DFT results

When FeSrP2O7 (011) (P21/c) (Sr termination above a half-occupied layer of O, Fe and O) is calculated with r2SCAN+U, the energy separation of unfilled surface states below the conduction-band bottom is 0.45 eV and the direction-averaged surface stress (tensile positive) is 0.0 N/m. We ran DFT (r2SCAN) on the (001) surface of BeGeAsP (I212121) (ending in half a plane of As over BeGe) and found that its energy separation of unfilled surface states below the conduction-band bottom is 0.59 eV and its direction-averaged surface stress (tensile positive) is 1.1 N/m. When the (10-10) surface of GeSi3O8 (P3221) (ending in half a plane of Si over 2 O) is calculated with DFT (r2SCAN), the energy separation of unfilled surface states below the conduction-band bottom is 0.42 eV and the direction-averaged surface stress (tensile positive) is 3.9 N/m. When BaO (11-20) (P63/mmc) (BaO termination above BaO) is calculated with r2SCAN+rVV10, the energy separation of unfilled surface states below the conduction-band bottom is 0.42 eV and the direction-averaged surface stress (tensile positive) is 0.9 N/m. When the (101) surface of CuMoO4-III (P-1) (ending in O over O) is calculated with DFT (r2SCAN), the energy separation of unfilled surface states below the conduction-band bottom is 0.22 eV and the direction-averaged surface stress (tensile positive) is 0.4 N/m. When CdMg5O6 (111) (C2/m) (Mg2O termination above O) is calculated with DFT (r2SCAN), the energy separation of unfilled surface states below the conduction-band bottom is 0.96 eV and the direction-averaged surface stress (tensile positive) is 1.7 N/m. We ran DFT (r2SCAN) on the (001) surface of Al2Si2O7 (C2/c) (ending in Al over 2 O) and found that its energy separation of unfilled surface states below the conduction-band bottom is 0.47 eV and its direction-averaged surface stress (tensile positive) is -3.2 N/m. We ran DFT (r2SCAN) on alpha-ZrS2O8 (001) (a half-occupied layer of O termination above O, SO2, O, Zr, S, O, 2 O, 2 O, O, S, Zr, O, SO2, O and 2 O) and found that its energy separation of unfilled surface states below the conduction-band bottom is 0.17 eV and its direction-averaged surface stress (tensile positive) is 1.2 N/m. We ran r2SCAN+U+rVV10 on the (10-1) surface of MnSO3·3H2O (P21/c) (ending in H (out of OH) over OH, OH, S, O (out of OH), H, O, Mn, OH2, O, O, OH2, Mn, O, H, OH, S, OH, OH, OH, OH, S, OH and H) and found that its energy separation of unfilled surface states below the conduction-band bottom is 0.72 eV and its direction-averaged surface stress (tensile positive) is 0.2 N/m. We ran DFT (r2SCAN) on BeS (11-20) (P63mc) (BeS termination above BeS) and found that its energy separation of unfilled surface states below the conduction-band bottom is 0.34 eV and its direction-averaged surface stress (tensile positive) is 0.3 N/m. We ran r2SCAN+U on the (01-12) surface of Ca4NiO6 (R-3c) (ending in half a plane of Ca over O) and found that its energy separation of unfilled surface states below the conduction-band bottom is 0.26 eV and its direction-averaged surface stress (tensile positive) is 1.5 N/m. We ran DFT (r2SCAN) on hexagonal Li2O2 (0001) (P63/mmc) (a half-occupied layer of Li termination above O) and found that its energy separation of unfilled surface states below the conduction-band bottom is 0.46 eV and its direction-averaged surface stress (tensile positive) is -1.6 N/m.